[r2SCAN+rVV10 with HSE06 band edges] rock-salt lead(II) sulfide, Re at the Pb position (remark: a lower state may be missing; a further charge may be stable; this method missed its lab check): lower end of the stable charge-state range = 1 e
[DD-RSH-CAM] rhombohedral bismuth(III) selenide (R-3m), B at the Se position, 3a site, CN = 6 (Bi), d_avg = 3.07 Å (remark: a charge may not be stable; a further charge may be stable; this method missed its lab check): lower end of the stable charge-state range = -3 e
[r2SCAN+rVV10 with HSE06 band edges] cristobalite-like germanium diselenide (I-42d), W interstitial defect (remark: a lower state may be missing; a charge may not be stable; a further charge may be stable): lower end of the stable charge-state range = -4 e
[DFT-HSE06] HfZrO4 (P21), Sr on Zr's site, an ordered alloy: lower end of the stable charge-state range = -2 e
[DD-RSH-CAM] ferroelectric LiNbO3 (R3c), interstitial Pt (remark: a lower state may be missing; a further charge may be stable; this method missed its lab check): lower end of the stable charge-state range = -2 e
[DFT-HSE06] ZrSiO4 (I41/amd), Be on Si's site: lower end of the stable charge-state range = -2 e
[DD-RSH-CAM] Ge4SeS3 (P-1), Ru at the Ge position, atomically ordered alloy, substitution at the 2i Wyckoff site, 3 neighbouring S atoms, average site–S distance 2.44 Å (remark: a charge may not be stable): lower end of the stable charge-state range = -2 e
[DD-RSH-CAM] wurtzite BeO (P63mc), interstitial Ag (remark: a lower state may be missing; the guest may have taken a host atom's site; the carriers may be the host's own; a further charge may be stable; this method missed its lab check): lower end of the stable charge-state range = -1 e
[r2SCAN with HSE06 band edges] alpha-aluminium fluoride, Ag interstitial defect (remark: a lower state may be missing; the guest may have taken a host atom's site; a further charge may be stable): lower end of the stable charge-state range = -1 e
[r2SCAN with HSE06 band edges] Ga3AlP4 (P-43m), Co at the Al position, ordered alloy (remark: a charge may not be stable; this method missed its lab check): lower end of the stable charge-state range = -2 e
[r2SCAN with HSE06 band edges] zinc-blende gallium(III) phosphide, As interstitial defect (remark: a lower state may be missing; a further charge may be stable; the guest may have taken a host atom's site): lower end of the stable charge-state range = -1 e
[DFT-HSE06] zircon-type hafnium orthosilicate, Ni interstitial defect (remark: a lower state may be missing; a further charge may be stable; the carriers may be the host's own; a charge may not be stable; this method missed its lab check): lower end of the stable charge-state range = -4 e
[r2SCAN with HSE06 band edges] rhombohedral LaAlO3 (R-3c), interstitial W (remark: a lower state may be missing; a further charge may be stable): lower end of the stable charge-state range = -1 e
[DFT-HSE06] B-niobium(V) oxide, Ar interstitial defect (remark: a lower state may be missing; the carriers may be the host's own; a charge may not be stable; a further charge may be stable; this method missed its lab check): lower end of the stable charge-state range = 0.00 e
[DFT-HSE06] trigonal tellurium (P3121), Ti interstitial defect (remark: a lower state may be missing; a further charge may be stable; this method missed its lab check): lower end of the stable charge-state range = 0.00 e
[r2SCAN with HSE06 band edges] rhombohedral BTO, Ir at the Ti position: lower end of the stable charge-state range = -1 e
[DFT-HSE06] hexagonal La2O3 (P-3m1), interstitial Co (remark: a lower state may be missing; a charge may not be stable; a further charge may be stable; this method missed its lab check): lower end of the stable charge-state range = -3 e
[DFT-HSE06] GaAl7N8 (Cm), P at the Ga position, ordered alloy: lower end of the stable charge-state range = -2 e
[r2SCAN with HSE06 band edges] YAG (yttrium aluminum garnet), Fe at the Al position, Wyckoff 24d, CN = 4 (O), d_avg = 1.77 Å (remark: a charge may not be stable; the carriers may be the host's own; this method missed its lab check): lower end of the stable charge-state range = -2 e
[DD-RSH-CAM] InAlP2 (P-4m2), Hf on Al's site (remark: a lower state may be missing; a charge may not be stable; a further charge may be stable; this method missed its lab check): lower end of the stable charge-state range = -1 e
[DD-RSH-CAM] GaAlSb2 (P-4m2), Pt at the Ga position, ordered alloy (remark: a charge may not be stable): lower end of the stable charge-state range = -2 e
[r2SCAN with HSE06 band edges] InAl7N8 (Cm), Au at the In position, ordered alloy: lower end of the stable charge-state range = -2 e
[DFT-HSE06] GeAsSe (Pnna), Si interstitial defect (remark: a lower state may be missing; a further charge may be stable; this method missed its lab check): lower end of the stable charge-state range = -2 e
[DFT-HSE06] polar orthorhombic hafnia (Pca21), Re at the Hf position (remark: a further charge may be stable): lower end of the stable charge-state range = -5 e